wolframite-type ScNbO4 in No. 13, Na_Nb center, 1 of 4 replaced by LC-ωPBE → theoretical energy gap between occupied and unoccupied states 6.279 eV, total spin moment ms of the cell 4 μ_B, largest atomic spin magnetic moment 0.847 μ_B
MnIn2HfO6 in No. 146, neutral V_In center (site 2 of 2), 40-atom simulation cell by HSE06 hybrid DFT → theoretical energy gap between occupied and unoccupied states 1.947 eV, total spin moment ms of the cell 17 μ_B, largest atomic spin magnetic moment 4.590 μ_B